In2SiO3 (space group Cmc21) | r²SCAN+rVV10 | calculated least direct gap: 0.98 eV
SnMnZn2O6 (space group Pc, no. 7) | r²SCAN+U+rVV10 | calculated least direct gap: 1.47 eV
Ru2SrO4 (space group I41, no. 80) | r2SCAN meta-GGA | calculated least direct gap: 0.66 eV
CuFeAsI (space group Cm, no. 8) | r²SCAN+rVV10 | calculated least direct gap: 0.50 eV
CrMnK3O8 (space group R3m, no. 160) | HSE06 hybrid DFT | calculated least direct gap: 2.05 eV
BiTa7O19 (space group P-6c2) | r²SCANh | calculated least direct gap: 4.38 eV | density: 8.84 g/cm³ | energy above competing phases: -11 meV/atom
ZnAg4S3 (space group P1, no. 1) | r²SCAN+rVV10 | calculated least direct gap: 0.06 eV
Cu3BiCs2F11 (space group Pm, no. 6) | r²SCAN+U | calculated least direct gap: 2.79 eV
CuLiTe (space group F-43m, no. 216) | HSEsol | calculated least direct gap: 2.12 eV | density: 5.93 g/cm³
CoBa2O4 (space group P21/c, no. 14) | HSE06 hybrid DFT | calculated least direct gap: 3.08 eV
AlGaInMnO6 (space group Pna21, no. 33) | HSE06 hybrid DFT | calculated least direct gap: 3.16 eV
Zr2O6C (space group R-3m, no. 166) | r²SCAN+rVV10 | calculated least direct gap: 4.32 eV
Er6CoBr10 (space group P-1) | HSE06 hybrid DFT (remark: 4f levels left out) | calculated least direct gap: 0.71 eV
Mo3Mg2Li3O8 (space group I213, no. 199) | r²SCAN+U | calculated least direct gap: 3.36 eV
sulvanite Cu3NbTe4 (space group P-43m) | HSE06 hybrid DFT | calculated least direct gap: 2.01 eV | calculated band gap with spin-orbit coupling: 1.41 eV
Mn2Ba3As2Te2 (space group Pnma, no. 62) | HSE06 hybrid DFT | calculated least direct gap: 1.90 eV | calculated band gap with spin-orbit coupling: 1.82 eV